Computed values

## TlIn(BO3)2 (R-3), temperature: 300, carriers: electrons, doping: 19
DFT-r2SCAN results
ion-clamped dielectric constant passed to AMSET: 3.9
total (electronic + ionic) dielectric constant passed to AMSET: 11.4
effective polar-optical-phonon (POP) energy: 43 meV
longitudinal modulus used as AMSET input: 237 GPa